cubic AlCo (#221), uniaxial tension along [111] superimposed on a constant hydrostatic pressure of 8 GPa, other stress components relaxed, stress and strain relative to the hydrostatic state
functional: r2SCAN meta-GGA
remark: run without spin, though a magnetic state lies lower at the highest stress
H(ε = 1%) − H(ε = 0) in tension: 1.3 meV/atom
H(ε = 2.5%) − H(ε = 0) in tension: 8.3 meV/atom
H(ε = 5%) − H(ε = 0) in tension: 31.2 meV/atom
H(ε = 7.5%) − H(ε = 0) in tension: 65.4 meV/atom
H(ε = 10%) − H(ε = 0) in tension: 108.2 meV/atom
H(ε = 12.5%) − H(ε = 0) in tension: 157.3 meV/atom

cubic CoSi<sub>2</sub> (#225), CaF2-type lattice under a superposed triaxial tension of 2 GPa, sheared in the (001) plane in the [110] direction, other stresses relaxed, referenced to the hydrostatic state
functional: r2SCAN meta-GGA
remark: the structure may change to another form before the highest stress; past the first instability in r2SCAN
strain enthalpy at 31.5% shear strain: 314.6 meV/atom
strain enthalpy at 35% shear strain: 388.2 meV/atom
strain enthalpy at 38.5% shear strain: 466.9 meV/atom
strain enthalpy at 40.2% shear strain: 507.9 meV/atom
strain enthalpy at 42% shear strain: 584.2 meV/atom

tetragonal AlTi (#123), L10, [001] uniaxial tension superposed on 2 GPa hydrostatic tension, other stresses relaxed, stress and strain zeroed at the hydrostatic state
functional: r2SCAN meta-GGA
remark: past the first instability in r2SCAN
H(ε = 5%) − H(ε = 0) in tension: 16.1 meV/atom
H(ε = 7.5%) − H(ε = 0) in tension: 35.6 meV/atom
H(ε = 10%) − H(ε = 0) in tension: 61.5 meV/atom
H(ε = 12.5%) − H(ε = 0) in tension: 93.2 meV/atom
H(ε = 15%) − H(ε = 0) in tension: 130.8 meV/atom
H(ε = 17.5%) − H(ε = 0) in tension: 174.4 meV/atom

ZrN (Fm-3m), under a constant hydrostatic pressure of 8 GPa, in tension along [100], other stresses relaxed, stress and strain counted from the hydrostatic state
functional: r2SCAN meta-GGA
remark: past the first instability in r2SCAN
H(ε = 10%) − H(ε = 0) in tension: 146.8 meV/atom
H(ε = 12.5%) − H(ε = 0) in tension: 209.6 meV/atom
H(ε = 13.4%) − H(ε = 0) in tension: 233.9 meV/atom
H(ε = 15%) − H(ε = 0) in tension: 273.1 meV/atom
H(ε = 17.5%) − H(ε = 0) in tension: 335.4 meV/atom

cubic AsIn (#216), tensile axis [111], superimposed isotropic tension held at 2 GPa, remaining stresses relaxed, with the hydrostatically expanded crystal as the stress and strain reference
functional: r2SCAN meta-GGA
H(ε = 1%) − H(ε = 0) in tension: 0.8 meV/atom
H(ε = 2.5%) − H(ε = 0) in tension: 5.0 meV/atom
H(ε = 5%) − H(ε = 0) in tension: 19.2 meV/atom
H(ε = 7.5%) − H(ε = 0) in tension: 41.8 meV/atom
H(ε = 10%) − H(ε = 0) in tension: 71.0 meV/atom
H(ε = 12.5%) − H(ε = 0) in tension: 104.9 meV/atom